DFT results

DFT (r2SCAN) gives an O atom (bonded to 3 In and 1 Ga; to 2 In and 2 Ga without the defect; 2.36 Å from the defect) at an O vacancy (charge +2; the missing O was bonded to 3 In; nearest metals In at 2.3 Å, In at 2.5 Å, In at 2.8 Å, In at 3.0 Å and In at 3.1 Å) in amorphous indium gallium zinc oxide with an atomic ratio of In:Ga:Zn = 4:1:1 (remark: not checked against measurements; a learned potential made the glass; without the cell's charged background, about 0.2 eV higher per unit of positive charge; with the core hole its sign may differ) an initial-state O 1s core-level binding energy shift relative to the O average in the defect-free film of 0.35 eV and a change in the atom's initial-state O 1s binding energy on introducing the defect of 0.52 eV. DFT (r2SCAN) gives an NbOI2-type monolayer of NbOI2 (at +4% strain along the halogen-bridged axis with the other axis held, in a form with the cell's two metals shifted opposite ways, on the polar form's lattice) (remark: not checked against measurements) an E_tot − E_tot(polar) of 4.78 meV per 8-atom cell. r2SCAN on HSE06 geometries predicts that a carbon-site vacancy adjacent to a vanadium-for-silicon substitution in 4H-silicon carbide (space group P63mc) (4H polytype, charge +2, spin 1/2, on the hexagonal site of C and the quasi-cubic site of Si, about Cs symmetry, nucleus: C with 3 Si at 1.88 to 1.90 Å and 1 V at 1.93 Å, 1.93 Å from the atom with the most spin, mean of 2 alike) (remark: in a test radical the isotropic part was over 25% off the all-electron value) has an isotropic HFCC for ¹³C of -17.5 MHz and a b(¹³C) (where A∥ = a + 2b) of -2.20 MHz. optB88-vdW//rev-vdW-DF2 gives the reaction AlH(iPr-amd)* → AlH* + iPr-amd* on Al-terminated NiAl(100) (iPr-amd: N,N'-diisopropylacetamidinate) (remark: the same calculation in rev-vdW-DF2 missed its lab check; the barrier may be too low, as DFT didn't follow the whole path) an activation energy from the adsorbed reactant of 0.89 eV.